the chlorine-on-oxygen substitutional defect in InGaZnO4 (amorphous, low density, 5.53 g/cm³) (Fermi level at the conduction band minimum, against ½Cl2 and ½O2) was studied in DD-PBE0 (remark: a learned potential made the glass; not checked against measurements), where its standard deviation over sites of the formation energy (charge +1) equals 0.55 eV.